Within DD-r²SCAN, a Hᵢ-Sr_Hf pair in monoclinic HfO₂ (net spin 0 μB at charge +1 and 1 μB at charge 0) (remark: one charge is never the lowest (negative U); from an extrapolated curve; such values missed their lab check) is found to have a reorganization energy in charge state +1, from the optimized geometry of charge state 0 of 3.13 eV and a Huang–Rhys factor in charge state +1, starting from the geometry of charge state 0 of 73.